Q: What does LDA (VWN) give for cubic BAs (+3% biaxial strain in the (001) plane, other dimensions held)?
A: The mean electron mass is 0.31 electron masses.

Task: estimate the DFT-PBE result for the cadmium telluride CdTe (at 3 GPa).
Answer: mean electron mass 0.07 electron masses
As measured, CdTe (zincblende, F-43m) at ambient pressure has an electron mass of 0.11 m_e (300 K).

Task: estimate the vdW-DF-C09 result for the strontium zinc nitride Sr$_{2}$ZnN$_{2}$ (I4/mmm) (+2.25% biaxial strain in the (001) plane, other dimensions held).
Answer: mean electron mass 0.31 electron masses

Q: What does DFT-PBEsol give for 3C-SiC (F-43m) (-0.8% uniaxial strain along [110])?
A: The mean electron mass is 0.29 electron masses.
Measurements on unstrained SiC (zincblende, F-43m) find an electron mass of 0.31 m_e.

Task: estimate the revPBE result for BeCdSSe (P3m1) (-2.25% biaxial strain in the (0001) plane).
Answer: mean electron mass 0.16 electron masses

Q: What does AM05 give for antifluorite Li$_{2}$S (Fm$\bar{3}$m) (-2.4% biaxial strain in the (111) plane)?
A: The mean electron mass is 0.39 electron masses.

Task: estimate the DFT (LDA) result for the copper indium gallium oxide Cu$_{3}$In$_{2}$GaO$_{6}$ (C2/m).
Answer: mean electron mass 0.48 electron masses

Q: What does PBE+D3 give for zinc-blende GaAs (F-43m) (remark: doubtful: the gap is so narrow that the bands may be inverted)?
A: The mean electron mass is 0.02 electron masses.
Experimentally, it has an electron mass of 0.068 m_e (zincblende).